DFT results

r2SCAN predicts that the Mössbauer hyperfine parameters of 193Ir in hexagonal Al3Ir2PdSc3 (P-62m, no. 189) has an Ir Mössbauer shift δ (w.r.t. Ir metal) of 1.98 mm/s. r2SCAN gives the Mössbauer hyperfine parameters of 193Ir in tetragonal GeIr2Mn2SiTi2 (P-4m2, no. 115) an Ir Mössbauer shift δ (w.r.t. Ir metal) of 0.39 mm/s. r2SCAN gives the Mössbauer hyperfine parameters of 193Ir in triclinic IrRh2Zn9 (P-1, no. 2) an Ir Mössbauer shift δ (w.r.t. Ir metal) of -0.59 mm/s. r2SCAN predicts that the Mössbauer hyperfine parameters of 193Ir in rhombohedral Au4IrLa8Rh3 (R-3m, no. 166) has an Ir Mössbauer shift δ (w.r.t. Ir metal) of 3.70 mm/s. r2SCAN predicts that the Mössbauer hyperfine parameters of 193Ir in tetragonal CoIr2Rh5 (I4/mmm, no. 139) has an Ir Mössbauer shift δ (w.r.t. Ir metal) of 0.58 mm/s. r2SCAN predicts that the Mössbauer hyperfine parameters of 193Ir in triclinic Hf6IrN (P-1, no. 2) has an Ir Mössbauer shift δ (w.r.t. Ir metal) of 1.87 mm/s. r2SCAN gives the Mössbauer hyperfine parameters of 193Ir in orthorhombic Cr5IrRh6 (Immm, no. 71) an Ir Mössbauer shift δ (w.r.t. Ir metal) of 1.14 mm/s. r2SCAN gives the Mössbauer hyperfine parameters of 193Ir in orthorhombic Ge2IrMg2Ni (Ibam, no. 72) an Ir Mössbauer shift δ (w.r.t. Ir metal) of -0.33 mm/s. r2SCAN gives the Mössbauer hyperfine parameters of 193Ir in tetragonal Co4IrNi4 (I4/mmm, no. 139) an Ir Mössbauer shift δ (w.r.t. Ir metal) of 0.90 mm/s. r2SCAN predicts that the Mössbauer hyperfine parameters of 193Ir in monoclinic Ca8Ir2Pt (Cm, no. 8) has an Ir Mössbauer shift δ (w.r.t. Ir metal) of 2.20 mm/s. r2SCAN gives the Mössbauer hyperfine parameters of 193Ir in hexagonal CaIn9Ir2 (P6/mmm, no. 191) an Ir Mössbauer shift δ (w.r.t. Ir metal) of -0.51 mm/s. r2SCAN gives the 193Ir Mössbauer spectrum of Pd2IrTe2 (Ibam) an Ir Mössbauer shift δ (w.r.t. Ir metal) of -1.15 mm/s. r2SCAN gives the 193Ir Mössbauer spectrum of Sc5IrPt4 (P4/mmm) an Ir Mössbauer shift δ (w.r.t. Ir metal) of 1.23 mm/s. r2SCAN gives the Mössbauer hyperfine parameters of 193Ir in cubic IrMg2Pt (Fm-3m, no. 225) an Ir Mössbauer shift δ (w.r.t. Ir metal) of -0.44 mm/s and an iridium quadrupole splitting Δ of 0.00 mm/s. r2SCAN gives the Mössbauer hyperfine parameters of 193Ir in monoclinic IrRh6Zn (C2/m, no. 12) an Ir Mössbauer shift δ (w.r.t. Ir metal) of 0.77 mm/s. r2SCAN gives the Mössbauer hyperfine parameters of 193Ir in orthorhombic IrTa14W (Cmmm, no. 65) an Ir Mössbauer shift δ (w.r.t. Ir metal) of 1.17 mm/s. r2SCAN gives the Mössbauer hyperfine parameters of 193Ir in monoclinic AgF6IrLi (C2/c, no. 15) an Ir Mössbauer shift δ (w.r.t. Ir metal) of -1.84 mm/s. r2SCAN predicts that the Mössbauer hyperfine parameters of 193Ir in cubic IrNb6Ni (Pm-3, no. 200) has an Ir Mössbauer shift δ (w.r.t. Ir metal) of 1.85 mm/s and an iridium quadrupole splitting Δ of 0.00 mm/s. r2SCAN predicts that the 193Ir Mössbauer spectrum of YSc2Ir (Cmcm) has an Ir Mössbauer shift δ (w.r.t. Ir metal) of 2.63 mm/s. r2SCAN gives the 193Ir Mössbauer spectrum of SrMg8Ir4 (I4/mmm) an Ir Mössbauer shift δ (w.r.t. Ir metal) of 0.45 mm/s. r2SCAN gives the Mössbauer hyperfine parameters of 193Ir in orthorhombic K2IrCl5·H2O (Pnma, no. 62) an Ir Mössbauer shift δ (w.r.t. Ir metal) of -2.07 mm/s. r2SCAN predicts that the 193Ir Mössbauer spectrum of CrFe2Ir (I4/mmm) has an Ir Mössbauer shift δ (w.r.t. Ir metal) of 1.24 mm/s. r2SCAN gives the 193Ir Mössbauer spectrum of YIrZn (Pnma) an Ir Mössbauer shift δ (w.r.t. Ir metal) of 1.64 mm/s. r2SCAN gives the Mössbauer hyperfine parameters of 193Ir in tetragonal IrNi3P4Y2 (P-4m2, no. 115) an Ir Mössbauer shift δ (w.r.t. Ir metal) of -0.32 mm/s. r2SCAN predicts that the Mössbauer hyperfine parameters of 193Ir in orthorhombic CrIrNi2 (Pmm2, no. 25) has an Ir Mössbauer shift δ (w.r.t. Ir metal) of 1.27 mm/s. r2SCAN predicts that the 193Ir Mössbauer spectrum of IrCu3 (R-3m) has an Ir Mössbauer shift δ (w.r.t. Ir metal) of 0.59 mm/s. r2SCAN gives the Mössbauer hyperfine parameters of 193Ir in orthorhombic Ge2IrSr (Cmcm, no. 63) an Ir Mössbauer shift δ (w.r.t. Ir metal) of 0.28 mm/s. r2SCAN gives the Mössbauer hyperfine parameters of 193Ir in orthorhombic EuIn4Ir (Cmcm, no. 63) an Ir Mössbauer shift δ (w.r.t. Ir metal) of -0.08 mm/s. r2SCAN gives the Mössbauer hyperfine parameters of 193Ir in orthorhombic Co6Fe5Ir (Cmmm, no. 65) an Ir Mössbauer shift δ (w.r.t. Ir metal) of 0.78 mm/s. r2SCAN gives the Mössbauer hyperfine parameters of 193Ir in tetragonal Co2IrZr5 (I4/mcm, no. 140) an Ir Mössbauer shift δ (w.r.t. Ir metal) of 2.47 mm/s. r2SCAN gives the Mössbauer hyperfine parameters of 193Ir in tetragonal IrPtRh (P4/nmm, no. 129) an Ir Mössbauer shift δ (w.r.t. Ir metal) of 0.31 mm/s. r2SCAN gives the Mössbauer hyperfine parameters of 193Ir in trigonal InIrO6Sc (P-31c, no. 163) an Ir Mössbauer shift δ (w.r.t. Ir metal) of 0.75 mm/s.